Q: What does ωB97X-D3(BJ) give for the transition state of the gas-phase ligand exchange Mo((CH3)3CN)2Cl2 + AlH3 → MoH((CH3)3CN)2Cl + AlH2Cl (step 2 of the 2-step path with 2S+1 = 1)?
A: The Mo-Cl distance (bond that the reaction breaks) is 2.64 Å, the Mo-Cl Mayer bond order (bond that the reaction breaks) is 0.48, the Al-H distance (bond that the reaction breaks) is 2.00 Å, the Al-H Mayer bond order (bond that the reaction breaks) is 0.23, the Mo-H distance (bond that the reaction forms) is 1.72 Å and the Mo-H Mayer bond order (bond that the reaction forms) is 0.69.